First-principles data

AuMoN in P-3m1, No. 164 by r²SCAN => average volume per atom 13.5 Å^3/atom
VSb₃S₆ in P2₁/m, No. 11 by r²SCAN+rVV10 => volumetric mass density 4.21 g/cm^3, decomposition energy ΔEd (compound minus competing phases) 39 meV per atom, E_coh per atom 3.70 eV/atom